Computed values

Zr₅GaBi₃ (space group P6₃/mcm) by r²SCAN → CIELAB lightness L* 76, a* 3, CIELAB b* 4, chroma in the CIE L*a*b* colour space 5
Ta₂PdPt (space group Cmmm) by r²SCAN → CIELAB lightness L* 82, a* -1, CIELAB b* 8, chroma in the CIE L*a*b* colour space 8
RhSn (space group P6₃/mmc) by r²SCAN → CIELAB lightness L* 81, a* 0.00, CIELAB b* 8, chroma in the CIE L*a*b* colour space 8
NiCu4Au3 (space group I4/mmm) by r²SCAN → CIELAB lightness L* 85, a* 0.00, CIELAB b* 8, chroma in the CIE L*a*b* colour space 8
Y₅NiZn₄ (space group P4/mmm) by r²SCAN → CIELAB lightness L* 74, a* -1, CIELAB b* 1, chroma in the CIE L*a*b* colour space 1
Ni₂ZnGe₂ (space group P3̄m1) by r²SCAN → CIELAB lightness L* 79, a* -2, CIELAB b* 6, chroma in the CIE L*a*b* colour space 6
Y₂PtSi₃ (space group P6/mmm) by r²SCAN → CIELAB lightness L* 76, a* 0.00, CIELAB b* 4, chroma in the CIE L*a*b* colour space 4
HfNbAg2Ge4 (space group P4mm) by r²SCAN → CIELAB lightness L* 81, a* 0.00, CIELAB b* 4, chroma in the CIE L*a*b* colour space 4
Fe₇Ir (space group Im3̄m) by r²SCAN → CIELAB lightness L* 79, a* 0.00, CIELAB b* 2, chroma in the CIE L*a*b* colour space 2
Mg₄PdSn₃ (space group P4/mmm) by r²SCAN → CIELAB lightness L* 92, a* -1, CIELAB b* 12, chroma in the CIE L*a*b* colour space 12
Y₂Pt₄GeSi₃ (space group P4̄m2) by r²SCAN → CIELAB lightness L* 74, a* 1, CIELAB b* 12, chroma in the CIE L*a*b* colour space 12
WMoCr₄ (space group F4̄3m) by r²SCAN → CIELAB lightness L* 83, a* 0.00, CIELAB b* 1, chroma in the CIE L*a*b* colour space 1